DFT results

a calculation of effective masses (r²SCAN on HSE06's structure, without spin-orbit coupling) run on Zn₃BeSe₄ (No. 215) finished: DOS effective mass of electrons m_de = 0.16 mₑ, valence-band DOS effective mass = 2.55 mₑ, avg. m_h* = 0.76 mₑ, closest approach in energy of the next band to the lowest conduction band in the vicinity of the CBM = 0.88 eV, effective electron mass m_n* in the direction of lowest mass = 0.17 mₑ, heaviest principal electron mass = 0.17 mₑ
r²SCAN+rVV10 run on CaY₂O₄ (No. 227) finished: DOS effective mass of electrons m_de = 1.23 mₑ, valence-band DOS effective mass = 8.35 mₑ, closest approach in energy of the next band to the lowest conduction band in the vicinity of the CBM = 0.00 eV, effective electron mass m_n* in the direction of lowest mass = 0.71 mₑ, heaviest principal electron mass = 0.71 mₑ, absolute CBM offset between spin channels = 0.00 eV
r²SCAN+rVV10 run on Sr2Cu2CoO2Se2 (I4/mmm) finished: DOS effective mass of electrons m_de = 0.82 mₑ, valence-band DOS effective mass = 4.73 mₑ, closest approach in energy of the next band to the lowest conduction band in the vicinity of the CBM = 0.05 eV, effective electron mass m_n* in the direction of lowest mass = 1.14 mₑ, heaviest principal electron mass = 1.65 mₑ, absolute CBM offset between spin channels = 0.00 eV
r²SCAN+rVV10 run on monoclinic AlNbO₄ finished: DOS effective mass of electrons m_de = 3.30 mₑ, valence-band DOS effective mass = 6.26 mₑ, closest approach in energy of the next band to the lowest conduction band in the vicinity of the CBM = 0.35 eV, effective electron mass m_n* in the direction of lowest mass = 0.69 mₑ, absolute CBM offset between spin channels = 0.00 eV, interband spacing to the next-higher band at the electron band edge = 0.51 eV
r²SCAN run on Mg5CdS6 (C2/m) finished: DOS effective mass of electrons m_de = 0.71 mₑ, valence-band DOS effective mass = 0.89 mₑ, closest approach in energy of the next band to the lowest conduction band in the vicinity of the CBM = 1.89 eV, effective electron mass m_n* in the direction of lowest mass = 0.36 mₑ, heaviest principal electron mass = 0.42 mₑ, absolute CBM offset between spin channels = 0.00 eV
r²SCAN+rVV10 run on Sc2Ti2O7 (C2/m) finished: DOS effective mass of electrons m_de = 6.92 mₑ, valence-band DOS effective mass = 3.31 mₑ, closest approach in energy of the next band to the lowest conduction band in the vicinity of the CBM = 0.09 eV, effective electron mass m_n* in the direction of lowest mass = 2.60 mₑ, heaviest principal electron mass = 9.77 mₑ, absolute CBM offset between spin channels = 0.00 eV
r²SCAN+U+rVV10, without spin-orbit coupling, at 300 K run on La₂MgNiO₆ (No. 148) finished: DOS effective mass of electrons m_de = 2.74 mₑ, valence-band DOS effective mass = 2.90 mₑ
r²SCAN run on TlScS₂ (No. 194) finished: DOS effective mass of electrons m_de = 4.19 mₑ, valence-band DOS effective mass = 0.48 mₑ, closest approach in energy of the next band to the lowest conduction band in the vicinity of the CBM = 0.00 eV, effective electron mass m_n* in the direction of lowest mass = 0.98 mₑ, heaviest principal electron mass = 1.67 mₑ, absolute CBM offset between spin channels = 0.00 eV